{"formula": "reaction of HF with Ti(OH)₃–OTi(OH)₃ (model compound for TiO₂) that cleaves the Ti–O linkage in aqueous solution", "case": "no added explicit water, 1 mol L⁻¹ etchant, pathway initiated by coordination of the incoming group at the metal", "xc": "LC-ωPBE-D3(BJ)/SMD//B3LYP-D4", "remark": "this method missed its lab check; includes the metal's uptake of water; the metal may hold too few waters; forms with a further bridge, which can be much lower, were left out", "G_rel of the reactant complex (RC) at 25 °C, with the infinitely separated reactants set to zero [kJ mol⁻¹]": -8.9, "Gibbs free energy of the first transition state (Ti-F bond formation and H transfer) relative to the separated reactants at 25 °C [kJ mol⁻¹]": 0.1, "G_rel of the 1st intermediate (intact bond, new metal-bound group other than H2O, T = 25 °C, referenced to separated reactants) [kJ mol⁻¹]": -44.9, "Gibbs free energy of TS2 (2 H transfers) relative to the separated reactants at 25 °C [kJ mol⁻¹]": 17.6, "Gibbs free energy of the second intermediate (bond intact, new non-water ligand on the metal) relative to the separated reactants at 25 °C [kJ mol⁻¹]": -11.4, "free energy of the third transition state (Ti-O bond breaking) with respect to the isolated reactants at 25 °C [kJ mol⁻¹]": -3.9}
{"formula": "non-crystalline Ga-Zn oxide of metal composition Ga:Zn = 1:2", "case": "Zn atom (neighbours O at 1.92, 1.95 and 2.04 Å; nearest metal Zn at 2.66 Å; 1.81 Å from the defect) with the most spin in its sphere at an O vacancy holding one H (charge 0; as H on metal; the missing O was bonded to 4 Zn; nearest metals Zn at 1.5 Å, Zn at 1.6 Å, Zn at 1.8 Å, Zn at 2.4 Å and Zn at 3.5 Å)", "xc": "LAK on r2SCAN geometries", "remark": "not checked against measurements; a learned potential made the glass; the isotropic part lacks core polarization; this form is never the stable one in HSE06", "isotropic HFCC of ⁶⁷Zn [MHz]": 378, "principal value of A(⁶⁷Zn) with the smallest magnitude [MHz]": 364, "zinc-67 principal hyperfine parameter A of intermediate magnitude [MHz]": 368, "⁶⁷Zn hyperfine coupling Azz (largest-magnitude principal value) [MHz]": 403}
{"formula": "(001)Si/SiO₂ structure", "case": "Si atom (bonded to 3 Si at 2.35 to 2.45 Å; 0.0 Å from the defect's centre; 0.5 Å into the Si from the interface) at a Si dangling bond (backed by three Si) (charge -1; 0.5 Å into the Si from the interface) in a stack", "xc": "PBEsol ΔSCF on HSE06 geometries", "remark": "atoms' shifts narrowly missed their lab check; one small model of the interface; the frozen core made Si's shifts 12% too large in test molecules", "Si 2p chemical shift relative to the same atom in the absence of the defect [eV]": -1.26, "contribution of initial-state effects to the silicon 2p XPS shift compared with the same atom without the defect [eV]": -1.02, "Si 2p ΔBE, final-state part (with defect minus without, same atom) [eV]": -0.24}
{"formula": "O₂ on Ir(100)", "xc": "detailed balance with unit sticking on rev-vdW-DF2", "remark": "this method missed its lab check on binding energies", "log10(kd/s⁻¹) for desorption at 200 °C": -4.0, "log10(kd/s⁻¹) for desorption at 300 °C": -0.4, "log10(kd/s⁻¹) for desorption at 400 °C": 2.1}